DFT results

| Formula | Symmetry | Case | Functional | Result |
|---|---|---|---|---|
| rhombohedral Y₃InN₄ | R-3m, #166 | - | DFT-HSE06 | calculated direct band gap 2.525 eV |
| monoclinic Sn₉Si₇ | Cm, #8 | +1.2% biaxial strain in the (001) plane | DFT-PBEsol | energy relative to the unstrained structure 2.067 meV per atom; direction-averaged in-plane stress σip (positive for tension) 1.024 GPa |